DFT results

crystal  symmetry  functional  remark  result
TaReOsAl  F-43m  r2SCAN  -  shear modulus 126 GPa; Young's modulus 328 GPa
MoTe2(0001) (P63/mmc) covered by SrF2(111) (Fm-3m)  -  r2SCAN+rVV10  -  work of separation 0.255 J/m²; shortest distance across 3.16 Å; interface dipole -0.159 eV
ScAl3N4(010) (Cm) [wurtzite (11-20)] covered by Ti(0001) (P63/mmc)  -  r2SCAN+rVV10  -  shortest distance across 1.97 Å; interface dipole 1.89 eV
LaS(100) (Fm-3m) covered by LaB6(111) (Pm-3m)  -  r2SCAN+rVV10  -  work of separation 1.16 J/m²; shortest distance across 2.70 Å; contact potential 2.03 eV
SiO2(101) (P41212) on ZnGeN2(010) (Pna21)  -  r2SCAN+rVV10 with HSE06 band edges  -  valence offset (film less substrate) -1.81 eV; conduction offset (film less substrate) 2.48 eV
P-3m1 MgBr2(0001) on R-3c IrF3(0001)  -  r2SCAN+rVV10 with HSE06 band edges  -  valence offset (film less substrate) -2.11 eV; conduction offset (film less substrate) 0.120 eV
Nd2PtAl3  R-3m  r2SCAN  -  mass that the first step takes up as Mg 2.2 %
Pm-3n Nb3Sn(100) on Fm-3m SrO(100)  -  r2SCAN+rVV10  this method failed a lab check: work of separation  work of separation 1.64 J/m²